Simulation summary

triclinic Al1 Cu2 Ga1 S2 Se2 (P1) / DFT (PBEsol) (remark: doubtful) / static dielectric constant κ: 10.9
Na3H2F (P-3m1) / DFT (PBEsol) / static dielectric constant κ: 7.8
triclinic Cd2 Mg2 S3 Se1 (P1) / DFT (r2SCAN) / static dielectric constant κ: 9.0
monoclinic Mg4 N6 Nb1 Ta1 (Cm), (100)-plane biaxial strain: +2.4%, cell clamped out of plane / DFT (PBEsol) / static dielectric constant κ: 11.0
NaScO2 (I-42d) / DFT (PBEsol) / static dielectric constant κ: 7.0
cubic Ba2 O6 Ti1 Zr1 (Fm3̄m), -0.75% axial strain in the [111] direction / DFT (PBEsol) / static dielectric constant κ: 107.6
α-YSF (P4/nmm) / GAM / static dielectric constant κ: 20.6
cubic F6 Ga1 Li1 Rb2 (Fm3̄m) / DFT (PBEsol) / static dielectric constant κ: 10.1
rhombohedral Mg4 O5 Zn1 (R3̄m) / DFT (PBEsol) / static dielectric constant κ: 12.2
hexagonal K1 Nb1 S2 (P6̄m2) / DFT (PBEsol) / static dielectric constant κ: 11.9
Rb2K2BeAs2 (R-3m) / DFT (PBEsol) (remark: doubtful) / static dielectric constant κ: 8.5
monoclinic Al3 In1 N6 Sc2 (Pm) / DFT (PBEsol) / static dielectric constant κ: 33.6
rhombohedral O6 Pb3 Sn1 (R3̄) / DFT (r2SCAN) / static dielectric constant κ: 57.8
orthorhombic Na1 Se1 Te1 Tl1 (I2₁2₁2₁), at the lattice parameters of NaInSeTe / DFT (r2SCAN) (remark: doubtful) / static dielectric constant κ: 12.5
monoclinic Ba1 Nb2 O6 (C2/m) / r²SCAN+D3(BJ) / static dielectric constant κ: 16.0 [lab value: Ba1 Nb2 O6 (hexagonal): static permittivity = 42 (ceramic, at microwave frequency)]
tetragonal O6 Sc1 Sr2 Ta1 (I4/m) / DFT (r2SCAN) / static dielectric constant κ: 34.6